First-principles data

HSE12s gives the (0 0 1) surface of Ta2Mo3 (P4/mmm, no. 123) (8.0 Å film) (remark: doubtful: it includes the strain energy of another functional's geometry) a specific surface energy of 4.31 J/m2. DFT (PBEsol) predicts that the (0 1 0) surface of V3Cu (Cmmm, no. 65) (3.9 Å film) has a specific surface energy of 2.44 J/m2. r2SCAN meta-GGA predicts that Sb_Te⁰ in AuSbTe2 (Cmmm, no. 65) (32-atom cell) has a D(E) averaged from about 0.4 eV below to about 0.4 eV above EF of 0.452 states/eV per atom. r2SCAN meta-GGA gives the (1 0 0) surface of BeCd3Te4 (I-42m, no. 121) (15.7 Å film) a specific surface energy of 0.73 J/m2. r2SCAN meta-GGA gives Ag_Ta in tantalum arsenide (TaAs) (I4_1md, no. 109) (1 in 18) a unit-cell edge length a of 3.456 angstrom, a unit-cell parameter c of 11.73 angstrom, a mean distance between the dopant and its 6 nearest neighbours of 2.690 angstrom and a per-atom volume change ΔV/V0 of 0.859 %. MS0 gives Y2Ni3 (Cmce, no. 64) a D(E) averaged from about 0.2 eV below to about 0.2 eV above EF of 0.649 states/eV per atom. optB88-vdW gives a two-dimensional (2D) nanosheet of HfZrSnSe6 (R3, no. 146) (1 layer) an IP of 6.09 eV. r2SCAN meta-GGA predicts that Cr substituting for Ta in Zn3Ta2O8 (C2/c) (1 in 4) (remark: doubtful) has a max. atomic spin moment ms of 0.964 Bohr magnetons. r2SCAN meta-GGA predicts that the (10-10) surface of MgCdZnSe3 (P63mc) (7.2 Å film) has an IP of 5.96 eV. MS-B86bl gives Pd5Au2Ag (Pbam, no. 55) a D(E) averaged from about 0.4 eV below to about 0.4 eV above EF of 1.113 states/eV per atom. PET-OMat-S (machine-learned potential) gives Ag_Cu in cubic copper nitride (1 in 24) an energy of substitution of 0.71 eV. HSE06 hybrid DFT predicts that V_Mo⁰ in ZrNbMoIr (F-43m, no. 216) (32-atom cell, from the pure elements) (remark: doubtful: it includes the strain energy of another functional's geometry) has an E_f of 1.20 eV. HSE03 predicts that the (100) surface of MgZn2SSe2 (I-4m2) (6.0 Å film) (remark: doubtful: it includes the strain energy of another functional's geometry) has a specific surface energy of 0.45 J/m2. r2SCAN meta-GGA predicts that Zn substituting for Ge in Nb2BGe (P63/mmc) (1 in 8) has a D(E) averaged from about 0.4 eV below to about 0.4 eV above EF of 0.436 states/eV per atom. HISS gives the (1 1 0) surface of Fe3RhCo2 (P4/mmm, no. 123) (4.0 Å film) (remark: doubtful: it includes the strain energy of another functional's geometry) a specific surface energy of 2.48 J/m2. DFT (PBEsol) gives V_Hf⁰ (3-fold site) in Hf3AlC2 MAX phase (36-atom cell, from the pure elements) an E_f of 5.92 eV. DFT (PBEsol) predicts that the (1 1 0) surface of Zr8N2O3 (C2/m, no. 12) (11.0 Å film) has a D(E) averaged from about 0.2 eV below to about 0.2 eV above EF of 0.776 states/eV per atom. TM gives the (0 1 0) surface of CrIrNi (P2_1/m, no. 11) (4.2 Å film) a D(E) averaged from about 0.2 eV below to about 0.2 eV above EF of 1.169 states/eV per atom. DFT (PBEsol) gives In_Hg (site 2 of 2) in Cd3Hg2ZnSe6 (Pm, no. 6) (1 in 4) a calculated E_gap (HOMO-LUMO) of 0.000 eV. LAK gives the (0 1 0) surface of Sn6S2SeTe3 (C2/m, no. 12) (6.4 Å film) a work function of 4.17 eV. DFT-LDA gives Sb_Bi in tetradymite (Bi2Te2S) (R-3m, no. 166) (1 in 14) (remark: doubtful: it includes the strain energy of another functional's geometry) an energy of substitution of 0.25 eV. PET-OMat-S (machine-learned potential) predicts that Pt10InGa5 (P2/m) has an aggregate shear-wave velocity VS of 1.761 km s⁻¹ and an elastic Debye temperature θD of 235.8 K. r2SCAN+rVV10 gives FePtNi2 (P4/mmm, no. 123) a D(E) averaged from about 0.4 eV below to about 0.4 eV above EF of 0.603 states/eV per atom, an electron spin polarization in an energy window around EF of -60.19 % and a max. atomic spin moment ms of 3.376 Bohr magnetons. r2SCAN meta-GGA gives V_Ta⁰ (4-fold site) in T2-Ta5B2Si (32-atom cell) a D(E) averaged from about 0.4 eV below to about 0.4 eV above EF of 0.281 states/eV per atom.